Calculated properties

When the reaction P-O + HBr → P-Br + H-O of one molecule with one P-O bond in P-doped silica glass (PSG, atomic P/Si = 1/8, Si$_{32}$P$_{4}$O$_{74}$ supercell) (at one 1.55 Å bond picked as typical, with the attacked P bonded to 4 O, and the leaving O to 1 P and 1 Si at an angle of 152° to the bond) is calculated with transition-state theory on r2SCAN+rVV10 (remark: not checked against measurements; the glass is a bond-switching model; rough, as the saddle's unstable mode wasn't resolved; no tunnelling or back reaction), the pre-exponential factor including the ZPE term at 25 °C (log10 of the value in s⁻¹) is 11.1, the log10 of the rate constant in s⁻¹ from the pre-reaction complex at 400 °C is -6.2, the reaction rate per bond at 400 °C in equilibrium with a gas reservoir at 1 bar (log10 of the value in s⁻¹) is -13.7, the pre-exponential factor including the ZPE term at 400 °C (log10 of the value in s⁻¹) is 11.8, the log10 of the rate constant in s⁻¹ from the pre-reaction complex at 900 °C is 1.7 and the reaction rate per bond at 900 °C in equilibrium with a gas reservoir at 1 bar (log10 of the value in s⁻¹) is -5.9.
When an In atom (bonded to 6 O; 3.45 Å from the defect) at interstitial H (charge -1; as a hydroxyl; nearest metals In at 2.5 Å, In at 2.6 Å, In at 2.8 Å, In at 2.9 Å and In at 3.3 Å) in amorphous form of In$_{2}$O$_{3}$ is calculated with LAK on r2SCAN geometries (remark: such values missed their lab check, which had only other elements; a learned potential made the glass; it may ionize in a larger cell; metals trap two of the electrons, and in HSE06 such forms are almost never as stable as charge +1), the ¹¹⁵In quadrupolar coupling constant C_Q is -223 MHz.